Simulation summary

[r2SCAN meta-GGA] Nb4WMo5 (P4/mmm): calculated band gap = 0.00 eV
[r2SCAN meta-GGA] Ta2WAl (P4/mmm), (110) surface, 7.0 Å film: calculated band gap = 0.00 eV
[HSE06 hybrid DFT] ZrHfTa3Co (I4/mmm): calculated band gap = 0.00 eV
[HSE06 hybrid DFT] BaO, (10-10) film, about 8 Å thick: calculated band gap = 2.62 eV
[HSE06 hybrid DFT] TiMnO4 (I-4m2): calculated band gap = 1.59 eV
[r2SCAN+SOC] ZrAsS (Immm), (100) slab, 5.4 Å film: calculated band gap = 0.00 eV
[r2SCAN meta-GGA] Mg2HgZn2Se5 (I-4m2): calculated band gap = 1.41 eV
[TASK] TaAuAl (P4/nmm), (100) surface, 8.5 Å film: calculated band gap = 0.00 eV
[vdW-DF-C09] WCr4 (I4/m), (110) slab, 9.2 Å film: calculated band gap = 0.00 eV
[vdW-DF3-opt1] Sc4Ru2PdGa (R-3m): calculated band gap = 0.00 eV
[HSE06 hybrid DFT] Pb2CdS2Se (P1): calculated band gap = 1.52 eV
[HSE06 hybrid DFT] Sc3RhAl3Sn2, (10-10)-oriented film, about 12 Å thick (on the ordered crystal's own axes): calculated band gap = 0.00 eV
[SOGGA] perovskite LuGaO3 (Pnma), (100) surface, 11.0 Å film: calculated band gap = 2.56 eV
[r2SCAN meta-GGA] CsInVCl6 (P312), (11-20) slab, 13.0 Å film (remark: not the ground state): calculated band gap = 1.20 eV
[DFT-LDA] Rh2In3 (P-3m1), (0001) slab, 16.4 Å film: calculated band gap = 0.00 eV
[GW (G0W0@r2SCAN)] K2Pd3Te4 (Fmmm), (001) slab, 13.5 Å film: calculated band gap = 1.49 eV
[r2SCAN meta-GGA] Pt5Al (C2/m), (100) surface, 17.2 Å film: calculated band gap = 0.00 eV
[HSE06 hybrid DFT] Al3GaGe2O10 (Cm): calculated band gap = 5.67 eV
[HSE03] TaIr5 (Cmmm), (010) slab, 5.8 Å film: calculated band gap = 0.00 eV
[HSE06 hybrid DFT] Nb5Mo4Al (P4/mmm), (110) slab, 4.6 Å film: calculated band gap = 0.00 eV
[HSE06 hybrid DFT] Sc8BiSbTe6 (Fmm2): calculated band gap = 0.00 eV
[HSE06 hybrid DFT] HfTiMoNi (P4mm), (110) slab, 9.0 Å film: calculated band gap = 0.00 eV
[HSE06 hybrid DFT] Zn2Ga3Al3 (C2/m): calculated band gap = 0.00 eV
[TM] Pb3Sn2SeTe4 (Imm2): calculated band gap = 0.29 eV